Calculated properties

Calculations on TiTaC2 (R-3m, #166) with r²SCAN yield a volume of 10.7 Å³ per atom.